bare Si0.5Ge0.5(100), with buckled dimers (p(2×2)), recoil ejection of Si from the surface, kick along the outward normal to the Si atom, which has 2 Si-Ge and 1 Si-Si bonds to the surface and lies 0.90 Å below the highest atom, 1.22 nm² cell at 0 K by r²SCAN → mean length of its Si-Ge bonds to the surface (before the kick) 2.42 Å, length of its Si-Si bond to the surface (before the kick) 2.34 Å